DFT results

## Y3Mg3PdCuZn (P-6)
r²SCAN results
remark: metallic, and in good metals electrons carry most of the heat
electronic thermal conductivity from the Wiedemann–Franz law at 300 K: 19 W m⁻¹ K⁻¹
B/G: 2.51
longitudinal wave velocity: 4.51 km/s
transverse elastic wave velocity v_t: 2.30 km/s
average elastic wave velocity v_m: 2.58 km/s
Debye characteristic temperature: 274 K
minimum lattice thermal conductivity: 0.65 W m⁻¹ K⁻¹

## ZrAu (P4/nmm)
r²SCAN results
elastic constant C11: 188 GPa
elastic constant C12: 110 GPa
elastic constant C13: 108 GPa
elastic constant C33: 207 GPa
elastic constant C44: 74.4 GPa
elastic constant C66: 79.8 GPa

## Sr4La2Sb3O2 (I4/mmm)
r²SCAN+rVV10 results
formation enthalpy: -1.98 eV/atom

## Na2BiNpSe4 (P2/m)
r²SCAN+rVV10 results
net magnetization: 0.00 Bohr magnetons per atom

## Mg12Pd6Ga (R-3)
r²SCAN results
small-sphere absorption in water over the 400–700 nm range: 23 μm²/μm³
small-sphere absorption in water over the 700–1350 nm range: 3.0 μm²/μm³

## Ca2MoN3 (P-1)
r²SCAN results
formation energy relative to the convex hull: 68 meV atom⁻¹
atomization energy per atom: 5.13 eV/atom
D_calc: 4.01 g cm⁻³

## Sc2Os5B4 (Pbam)
r²SCAN results
ħω_p (intraband, unscreened): 1.62 eV
lowest bare plasma energy over all polarisations: 1.17 eV
interband transition threshold: 0.33 eV
solar absorptance of an opaque sample: 51 %
luminous transmittance of a 10 nm thick film: 19 %
hyperbolic window width: 0.00 eV

## BaLa3Se4 (P63/mmc)
r²SCAN+rVV10 results
ρ × λ (worst axis): 35.9 ×10⁻¹⁶ Ω m²

## alluaudite-type KCu4(AsO4)3
r²SCAN+U results
occupation n_4p per As atom: 1.2
band center ε_4p − E_VBM of occupied As states: -4.87 eV
occupation n_2p per O atom: 5.1
band center ε_2p − E_VBM of occupied O states: -2.72 eV

## Sr3CuMnO6 (C2/c)
r²SCAN+U results
elastic constant C46: -8.4 GPa

## NaPd5As2 (Immm)
r²SCAN results
optical reflectivity R at 450 nm: 47 %
optical reflectivity R at 550 nm: 51 %
optical reflectivity R at 633 nm: 54 %
optical reflectivity R at 650 nm: 55 %

## Ba2In3Ga4Sn (P-4m2)
r²SCAN results
imaginary part of the dielectric constant due to interband transitions at 0.5 eV: 42
imaginary part of the dielectric constant due to interband transitions at 0.75 eV: 34
imaginary part of the dielectric constant due to interband transitions at 1 eV: 29
imaginary part of the dielectric constant due to interband transitions at 1.25 eV: 27
imaginary part of the dielectric constant due to interband transitions at 1.5 eV: 27
imaginary part of the dielectric constant due to interband transitions at 2 eV: 25